First-principles data

- ordered Mg0.25Zn0.75O (space group I-42m, #121), +0.75% biaxial strain parallel to (001): PBE strain energy per atom 0.396 meV/atom, mean in-plane normal stress in the tension-positive convention 0.734 GPa
- ScGe2SbS5, atomically thin sheet, strained -2% along both in-plane axes: PBE strain energy per atom 7.273 meV/atom, avg. in-plane σ_2D (tension > 0) -3.998 N/m
- AlBNAs (space group R3m, #160), -1.5% biaxial strain parallel to (0001): PBE strain energy per atom 6.872 meV/atom, mean in-plane normal stress in the tension-positive convention -6.000 GPa
- Cu2Ti3TeP6O24 (space group R3, #146), -1.5% biaxial strain parallel to (0001): PBEsol strain energy per atom 3.069 meV/atom, mean in-plane normal stress in the tension-positive convention -2.413 GPa
- SmB5P (space group P4mm), +3.6% uniaxial strain along [001]: SevenNet-0 (machine-learned potential) strain energy per atom 1.802 meV/atom, σ_uniaxial (tensile > 0) 1.809 GPa
- 14H-SiC, +1.5% biaxial strain parallel to (10-10): CHGNet 0.3.0 (machine-learned potential) strain energy per atom 4.101 meV/atom, mean in-plane normal stress in the tension-positive convention 4.502 GPa
- CuAl7 (space group C2/m), -1.2% biaxial strain in the (001) plane: PET-OMat-S (machine-learned potential) strain energy per atom 1.513 meV/atom, mean in-plane normal stress in the tension-positive convention -1.335 GPa
- CoNi6Cu (space group P4/mmm), +1.6% uniaxial strain along [001]: MACE-MPA-0 (machine-learned potential) strain energy per atom 1.391 meV/atom, σ_uniaxial (tensile > 0) 2.569 GPa
- ordered Ge0.75Si0.25 (space group P3m1, #156), -4.5% (0001) biaxial strain, out-of-plane dimension fixed: GFN1-xTB (tight binding) strain energy per atom 61.58 meV/atom, mean in-plane normal stress in the tension-positive convention -10.24 GPa
- Ba4BiSb (space group I4mm, #107), -2.4% biaxial strain parallel to (001): PET-MAD-S 1.6 (machine-learned potential) strain energy per atom 7.915 meV/atom, mean in-plane normal stress in the tension-positive convention -1.249 GPa
- ordered InSe0.25S0.75 (space group Pm, #6), +3.6% [001]/[010] shear strain: PET-OMat-S+D3(BJ) (machine-learned potential) strain energy per atom 1.600 meV/atom, shearing stress (τ) 0.612 GPa
- Zn3GeO4 (space group R3m, #160), +1% biaxial strain parallel to (0001): rev-vdW-DF2 strain energy per atom 1.397 meV/atom, mean in-plane normal stress in the tension-positive convention 1.948 GPa
- ordered InP0.5As0.5 (space group R3m, #160), +2.4% biaxial strain parallel to (0001): PET-OMAD-S (machine-learned potential) strain energy per atom 11.47 meV/atom, mean in-plane normal stress in the tension-positive convention 2.734 GPa
- galena (PbS), -0.5% biaxial strain parallel to (001): LDA strain energy per atom 0.664 meV/atom, mean in-plane normal stress in the tension-positive convention -0.895 GPa
- CdHg2Te3 (space group C2, #5), +3% uniaxial deformation along [100]: LDA strain energy per atom 3.417 meV/atom, σ_uniaxial (tensile > 0) 1.258 GPa
- rhombohedral perovskite LaAlO3, +1.6% uniaxial deformation along [1-100]: MACE-MPA-0 (machine-learned potential) strain energy per atom 2.425 meV/atom, σ_uniaxial (tensile > 0) 4.394 GPa
- Pb2ZrTiO6 (space group Pmm2), +1% biaxial strain in the (010) plane: PET-OMAD-S+D3(BJ) (machine-learned potential) strain energy per atom 1.766 meV/atom, mean in-plane normal stress in the tension-positive convention 2.069 GPa
- cubic BaSnO3, -2.4% biaxial strain parallel to (110): PBE strain energy per atom 16.55 meV/atom, mean in-plane normal stress in the tension-positive convention -7.763 GPa
- naquite (FeSi), +1% biaxial strain parallel to (111): PBE strain energy per atom 3.084 meV/atom, mean in-plane normal stress in the tension-positive convention 4.505 GPa
- Fe5Pt3Ni4 (space group Pm, #6), +2.4% (001) biaxial strain, out-of-plane dimension fixed: MACE-MPA-0 (machine-learned potential) strain energy per atom 18.96 meV/atom, mean in-plane normal stress in the tension-positive convention 9.398 GPa
- TaAsCl, atomically thin sheet, +3.2% uniaxial strain along the shortest lattice vector: PET-MAD-S 1.6 (machine-learned potential) strain energy per atom 4.251 meV/atom, uniaxial membrane stress (negative in compression) 1.349 N/m
- rhombohedral Bi2Se3 (space group R-3m), +1% biaxial strain in the (0001) plane: optB88-vdW strain energy per atom 1.439 meV/atom, mean in-plane normal stress in the tension-positive convention 0.754 GPa
- ordered GeS0.25Se1.75 (space group C2, #5), +1% biaxial strain parallel to (010): PBE+D3(BJ) (remark: doubtful: it relaxed to a cell whose proportions differ from the given one's by over 8%) strain energy per atom 0.949 meV/atom, mean in-plane normal stress in the tension-positive convention 0.574 GPa
- Ag3Cu3Sn2 (space group Pmm2, #25), -0.75% biaxial strain parallel to (001): PET-OMAD-S (machine-learned potential) strain energy per atom 0.825 meV/atom, mean in-plane normal stress in the tension-positive convention -1.117 GPa
- SiO2 (space group Fd-3m), -2.4% uniaxial strain along [001]: PBE+D3(BJ) strain energy per atom 2.274 meV/atom, σ_uniaxial (tensile > 0) -1.647 GPa
- Li2NbBiO6 (space group R3, #146), -1.5% (0001) biaxial strain, out-of-plane dimension fixed: PET-MAD-S 1.6+D3(BJ) (machine-learned potential) strain energy per atom 4.675 meV/atom, mean in-plane normal stress in the tension-positive convention -4.445 GPa
- ordered Ge0.5Si0.5O2 (space group P21/c, #14), -0.5% uniaxial deformation along [100]: PET-OMAD-S (machine-learned potential) strain energy per atom 0.214 meV/atom, σ_uniaxial (tensile > 0) -1.592 GPa
- ordered Sn0.375Ge0.625 (space group P3m1, #156), +1.5% uniaxial deformation along [11-20]: GFN1-xTB (tight binding) strain energy per atom 0.534 meV/atom, σ_uniaxial (tensile > 0) 0.506 GPa
- Sr2TiNbO6 (space group P4/mmm), +1% uniaxial strain along [100]: PET-MAD-S 1.6 (machine-learned potential) strain energy per atom 1.177 meV/atom, σ_uniaxial (tensile > 0) 2.971 GPa
- Ga3ScO6 (space group Cm, #8), -3.6% (001) biaxial strain, out-of-plane dimension fixed: MACE-MPA-0 (machine-learned potential) strain energy per atom 34.63 meV/atom, mean in-plane normal stress in the tension-positive convention -14.26 GPa
- La3TaO7 (space group Cmmm, #65), +1% biaxial strain parallel to (001): PBE strain energy per atom 1.783 meV/atom, mean in-plane normal stress in the tension-positive convention 2.034 GPa
- ordered Ni3Ge0.5Si0.5 (space group P4/mmm, #123), +1% uniaxial deformation along [001]: PET-OMat-S (machine-learned potential) strain energy per atom 0.672 meV/atom, σ_uniaxial (tensile > 0) 1.929 GPa